| Formula | Symmetry | Case | Functional | Remark | Result |
|---|---|---|---|---|---|
| H-terminated Si(110) (apart from the reaction site) | - | band of the Ge-H stretch of GeH bonded to three Si (one mode per cell) at the reacting site before the step Cl* + H* → HCl(g) (at two top atoms that face each other across a trough (Ge-Cl and Ge-H)), cell area 1.3 nm² | r2SCAN+rVV10 | - | average length of the bonds undergoing the stretching vibration 1.535 Å; Cartesian spring constant between the bonded atoms along the internuclear axis 15.3 eV/Å² |
| SiC | #186 | Mo_Si at an a-type edge threading dislocation, 4H crystal, dislocation running along [0001], b = 1/3⟨11-20⟩, plane of glide (1-100), energetically preferred core of those found, line coverage of one defect per 10.1 Å | HSE06 on r2SCAN geometries | the same calculation in r2SCAN missed its lab check in Si; may not be converged with the cell's size; a better reconstructed core would probably bind less | segregation energy to the dislocation with E_F at VBM + 0.97 eV, sign chosen so that positive means attraction 3.50 eV; segregation energy to the dislocation with E_F at VBM + 1.89 eV, sign chosen so that positive means attraction 4.01 eV |
| Sn in place of one Ru atom 4.4 Å below the Ru(10-11) surface | - | - | rev-vdW-DF2 | - | signed vertical distance of Sn above the clean slab's top atoms -4.33 Å; distance of Sn from the ideal lattice position 0.04 Å; nearest Sn–Ru separation 2.71 Å; Sn Bader charge 0.60 e; max. host atom displacement 0.14 Å |
| zircon (ZrSiO4) | - | lanthanum on the zirconium site, charge 0, spin 1/2, about C1 symmetry, nucleus: O with 1 Si at 1.65 Å and 1 Zr at 2.11 Å, with the most spin | r2SCAN on HSE06 geometries | the defect's images may have set the spin's place | ¹⁷O NQCC -7.66 MHz; N↑ − N↓ in the atom's Voronoi cell 0.489 electrons |
| (0001) slab in vacuum with 7 cation layers cleaved from bulk wurtzite ZnO (space group P6_3mc) | - | 2×2 lateral cell, 2 adsorbed OH⁻ on the positive polar face and 2 H⁺ on the negative one, 1 Ca on Zn sites per 36 Å² in the first cation layer of the positive face | PBEsol on r2SCAN+rVV10 geometries | not checked against measurements | solution energy (taking up rock-salt CaO and giving off wurtzite ZnO) -0.510 eV per Ca |
| beta-Ga2O3 | C2/m | Sb on Ga's site, on the Ga site with 6 O neighbours at a mean 2.00 Å, net spin 1 μB at charge +1 and 0 μB at charge 0 | r2SCAN meta-GGA | one charge is never the lowest (negative U); the host also self-traps holes; from an extrapolated curve; such barriers missed their lab check, and real ones can be far lower | activation barrier for capture of a hole at charge 0, Marcus model 0.60 eV |
| a free-standing (101) film of 6 cation layers cut from polar orthorhombic (Pmn21) HfO2 | - | indexed on a 3.4 × 5.1 × 3.8 Å cell, with 1 H2O taken up on each face per 26 Å² cell, faces named by its polarization as cut | r2SCAN on r2SCAN+rVV10 geometries | not checked against measurements | E_rel of the parent crystal (reference: bulk monoclinic P21/c) 125.0 meV per cation |
| zinc-blende InP | F-43m | P on In's site, charge +1, spin 1/2, about C3v symmetry, nucleus: In with 4 P at 2.54 to 2.65 Å, 4.8 Å from the atom with the most spin, mean of 6 alike | HSE06 hybrid DFT | its structure isn't quite that of the measured centre; the isotropic part lacks core polarization | Fermi contact hyperfine parameter a of ¹¹⁵In -13.4 MHz; axial hyperfine parameter b for indium-115 (with A∥ = a + 2b) -0.88 MHz |
| amorphous WO3 | - | reaction W-O + HBr → W-Br + H-O of one molecule with one W-O bond, at one 1.91 Å bond picked as typical, with the attacked W bonded to 5 O, and the leaving O to 2 W at an angle of 108° to the bond | PBE0-D3(BJ) on r2SCAN+rVV10 geometries | the same calculation in r2SCAN+rVV10 missed its lab check on reaction energies; a learned potential made the glass; its cells are open ones, with large voids; the search is unsure in glasses with a metal; the attacked bond doesn't fully break | product-state energy with the free molecule plus empty glass as the zero of energy (negative = more stable) -0.30 eV |
| GaInZnO4 | #160 | silver on the indium site, host modeled as ordered, neutral charge state, 2S = 2, 1E20 defects/cc, temperature 300 K, relaxation-time approx. | HSE06 (partly with r2SCAN force constants) + T-matrix and Boltzmann transport | the same calculation in r2SCAN missed its lab check; leaves out scattering by the defect's spin or reorientation; the change in the bonds probably reaches beyond the atoms calculated; the real, disordered material conducts heat much less well | cut-off frequency below which phonon modes account for 50% of the lattice heat conduction 1.8 THz; phonon mean-free-path threshold below which 50% of heat conduction occurs 160 nm |
| amorphous Ga-Zn oxide (Ga:Zn = 2:1) | - | Zn atom (bonded to 4 O; to 5 O without the defect; 2.12 Å from the defect) at an O vacancy (charge 0; the missing O was bonded to 2 Ga and 1 Zn; nearest metals Ga at 1.4 Å, Ga at 1.5 Å, Zn at 2.1 Å, Zn at 3.1 Å and Ga at 3.1 Å) | LAK on r2SCAN geometries | such values missed their lab check; a learned potential made the glass | ⁶⁷Zn quadrupolar coupling constant C_Q -20.5 MHz |
| 2×1 Si0.75Ge0.25(001) with an adlayer of hydrogen everywhere but the reacting site | - | band of the rock of SiH3 bonded to Si (mixed with the motion of the slab's own bonds; 4 modes per cell) at the reacting site after the step Si2H6(g) → SiH3* + SiH3* (at the two atoms of one dimer (bare Si and bare Si)), cell area 2.4 nm² | rev-vdW-DF2 | not checked against measurements; the product may have lower forms | IR intensity per cell from the dynamic dipole normal to the surface 1.0 km/mol |
| HCOOH* → CHOH* + O* on acac-precovered Rh(111) (1.3 acac/nm²) | - | 1.57 nm² cell, acac: acetylacetonate | RPBE//rev-vdW-DF2 | the barrier may be too high, as the path starts above the reactants' lowest state; the clean surface's value is doubtful; the clean surface's cell may differ in width | transition-state energy relative to that on the clean surface, both referenced to the gas phase 0.01 eV |
| IrCl(CO)3* → Ir(CO)3* + Cl* on Ir(111) precovered with 15.5 Zn/nm² | - | surface cell area 1.03 nm² | harmonic transition-state theory on optB88-vdW//rev-vdW-DF2 | the same calculation in rev-vdW-DF2 missed its lab check on clean surfaces' barriers; DFT didn't follow the whole path; may be too fast, as any rise to the separated fragments isn't counted | log10 of the reaction probability per gas-surface collision at 300 °C 0.0 |
| c-Si (Fd-3m) at a substitutional V doping level of 3.9×10²⁰ cm⁻³ (atomic fraction 0.781%) | - | regularly spaced neutral dopants, constrained to the pristine r2SCAN cell, no SO coupling | TASK on r2SCAN geometries | not checked against measurements; its carriers are neither clearly free nor bound; the valence band edge is ill-defined | change in energy with doping of the lowest level split from the top of the valence band, for minority spin -0.358 eV; host VBM character of the lowest VBM-derived minority-spin level 15 %; energy shift on doping of the second-lowest component of the split valence band maximum in the minority-spin channel 0.079 eV; minority-spin spectral weight carried by the second-lowest level arising from the splitting of the valence band maximum (VBM) 82 % |
| aqueous conversion of [FeCl2(OH)(H2O)2]⁻ (trigonal bipyramidal, quintet) to [FeCl2(OH)]⁻ (trigonal planar, quintet) | - | stoichiometry completed with H₂O(l) | PBE0-D3(BJ)/SMD//B3LYP-D4 with no outer waters | not checked against measurements | standard Gibbs energy change (ΔG°, 25 °C) -2.1 kJ mol⁻¹ |